Calculated properties

Crystal  Symmetry  Case  Theory  Remark  Specific surface energy [J/m²]
(11-20)-oriented trigonal GaAl2SbAs2 surface  P3m1, No. 156  6.3 Å film  PET-MAD-S 1.6 (machine-learned potential)  -  0.7
(11-20)-oriented trigonal Al3PAs2 surface  P3m1, No. 156  5.9 Å film  PBE  doubtful: it includes the strain energy of another functional's geometry  0.8
(11-20)-oriented wurtzite MgSe surface  -  6.3 Å film  PW91  doubtful: it includes the strain energy of another functional's geometry  0.5
fluorite-type PtAl2  Fm-3m  (111) surface, 6.8 Å film  RPBE  doubtful: it includes the strain energy of another functional's geometry  1.1